{"compound": "Ni5Cu3", "space_group": "Cmmm", "method": "GAM", "magnetic moment [μB per atom]": 0.33}
{"compound": "Pd2FeCo", "space_group": "Imm2", "system": "on the lattice of Mn2FeCo", "method": "r²SCAN", "magnetic moment [μB per atom]": 1.45}
{"compound": "Rb2MoOCl5", "space_group": "I4mm", "method": "LAK", "magnetic moment [μB per atom]": 0.11}
{"compound": "NiAg4Cu3", "space_group": "C2/m", "system": "constrained to the Ag4PtCu3 lattice", "method": "PBEsol", "magnetic moment [μB per atom]": 0.00}
{"compound": "Co4PtRh3", "space_group": "R3m", "system": "10 GPa", "method": "BEEF-vdW", "magnetic moment [μB per atom]": 1.00}
{"compound": "Li14Mn2O9", "space_group": "P-3", "system": "+2% equibiaxial strain in (0001)", "method": "HISS", "magnetic moment [μB per atom]": 0.40}
{"compound": "Fe6InSb", "space_group": "P4/mmm", "method": "LDA", "magnetic moment [μB per atom]": 1.57}
{"compound": "C4H12Br4FeAs", "space_group": "F-43m", "method": "rVV10", "magnetic moment [μB per atom]": 0.23}
{"compound": "FeGaIn", "space_group": "Pmmm", "system": "AFM stacking of FM (001) layers", "method": "r²SCAN", "magnetic moment [μB per atom]": 0.00}
{"compound": "MgInVCl6", "space_group": "P312", "method": "PBEsol", "magnetic moment [μB per atom]": 0.22}
{"compound": "ZnMoF6", "space_group": "I4/mmm", "method": "LDA", "magnetic moment [μB per atom]": 0.25}
{"compound": "TaTiVHfS8", "space_group": "P2/m", "method": "SOGGA11", "magnetic moment [μB per atom]": 0.13}